According to DFT-r2SCAN, a vanadium atom occupying a Zr lattice site in O2Zr (P4_2/nmc) has a local moment on the V atom (charge -2, in its PAW sphere) of 2.58 μB.